Compound & Symmetry & Case & Functional & Result \\
\hline
Sc3InGaN5 & Imm2 & - & PBEsol & hole mass (harmonic mean over directions) 0.501 m_e \\
ZrPtGe & Pnma & -0.5% biaxial strain in the (001) plane & PET-OMat-S (machine-learned potential) & energy relative to the unstrained cell 0.788 meV/atom; mean in-plane stress, positive in tension -1.465 GPa \\
KAgC2N2 & R-3m & -3% uniaxial strain along [1-100] & PBEsol & mean transverse strain 0.787 % \\
NdNiAl$_2$ & Cmcm & - & PBEsol & net moment 0.9 μB per atom \\